Calculations on random substitution of cobalt by aluminum in CoAl in Pm-3m (defect site fraction 11.8/100 overall, 24% on Co sites, spin-polarized with FM initial guess) with GGA-PBEsol yield a minimum interatomic distance r_min for Co-Co pairs of 2.75 Å, a minimum Co–Al nearest-neighbor distance of 2.34 Å and a minimum interatomic distance r_min for Al-Al pairs of 2.48 Å.